Simulation summary

| Formula | Space group | System | Theory | Remark | Result |
|---|---|---|---|---|---|
| Gd5Te7 | P-1 | - | r²SCAN | - | volume per atom 35.1 Å³ per atom |
| Na2MoO4 | Fd-3m | - | r²SCAN | - | net magnetization 0.00 μ_B/atom |
| MgHgSi2P4 | I-4 | - | Boltzmann equation in r2SCAN | - | coherence fraction κC/(κP + κC) at room temperature from r2SCAN BTE calculations 1.66 %; κph anisotropy ratio (max/min, 300 K, r2SCAN-BTE) 1.02; smallest eigenvalue of the κL tensor at room temperature (r2SCAN-BTE) 7.10 W/m-K; average relative linewidth ⟨Γ/ω⟩ at room temperature from the r2SCAN phonon Boltzmann equation 1.19 %; Tr(κL)/3 (r2SCAN, T = 300 K) 7.22 W/m-K |
| MgZn2N2 | P-3m1 | - | r²SCAN | - | heat of formation -0.32 eV/atom |
| Fe2CrAl | Fm-3m | - | r²SCAN | - | rigidity modulus 82 GPa; elastic modulus 205 GPa |
| BaCuTeF | P4/nmm | (114) surface | r²SCAN | - | surface energy γ 0.45 J/m^2 |
| Ca3O9Tl4 | Cm | - | r2SCAN0 | - | volume per atom 13.7 Å³ per atom |
| NaNbO6SnSr | F-43m | - | HSEsol | - | computed minimum vertical gap between the valence and conduction bands 5.14 eV; computed band gap with SOC 5.10 eV; density 5.55 g/cm^3; ΔE vs. competing phases 17 meV/atom |
| CuHfRbSe3 | P21/m | - | r²SCAN | - | rigidity modulus 21 GPa; elastic modulus 52 GPa |
| CsNa2P | Pmmn | (011)-oriented surface | r²SCAN | - | VBM depth below vacuum 2.13 eV |
| Cu2ZnZr | Fm-3m | - | r²SCAN | - | rigidity modulus 50 GPa; elastic modulus 134 GPa |
| Cu2SnTh2 | Cmmm | - | the bands' velocities (r2SCAN, with PBEsol's spin-orbit correction) | - | plasma energy ħω_p calculated with r2SCAN, including any SOC shift 3.50 eV |
| PPoY2 | R-3m | - | the Boltzmann equation for a metal (on r2SCAN's electron-phonon coupling, with PBEsol's spin-orbit correction) | - | r2SCAN electron mean free path at room temperature, including any spin-orbit correction 6.7 nm; phonon contribution to the electrical resistivity at room temperature 33.69 micro-ohm cm; r2SCAN resistivity of a square wire of width 8 nm at room temperature, including any spin-orbit correction 42.1 micro-ohm cm; Drude relaxation time at room temperature (r2SCAN, with any spin-orbit correction) 11.4 fs; maximum-to-minimum directional resistivity ratio from r2SCAN with any spin-orbit coupling correction 3.90; phonon-limited resistivity at room temperature along the most conductive direction (r2SCAN, with any spin-orbit correction) 25.34 micro-ohm cm |
| InSnTe2 | R-3m | - | r2SCAN+rVV10 | - | rigidity modulus 17 GPa; elastic modulus 45 GPa |
| CaCu2In | Fm-3m | - | r²SCAN | - | computed bandgap energy 0.00 eV |
| orthorhombic ZnSiN2 | Pna21 | wavelength: 248, thickness: 2000, diameter: 80, bias: 5, gap: HSE06, bands: semilocal, electron mobility: 10000 | AMSET (on r2SCAN's bands) | with an input set by hand | μp in the photodiode 40.2 cm²/Vs |